Simulation summary

r²SCAN + T-matrix and Boltzmann transport run on beta-SiC, tin at the carbon position (SnC), charge state +3, 3 unpaired electrons, free-carrier scattering neglected (remark: this method missed its lab check on dopants that give free carriers; the defect's scattering is probably a little low; leaves out scattering by the defect's spin or reorientation; may not be converged in the phonon mesh) finished: lattice thermal conductivity at 300 K for a defect concentration of 1 × 10¹⁷ cm⁻³ = 502 W/(m·K), phonon thermal conductivity at 300 K and a defect density of 1 × 10¹⁸ cm⁻³ = 481 W/(m·K), lattice thermal conductivity at 300 K for a defect concentration of 1 × 10¹⁹ cm⁻³ = 382 W/(m·K), κ_latt(300 K) at a defect concentration of 1×10²⁰ cm⁻³ = 176 W/(m·K)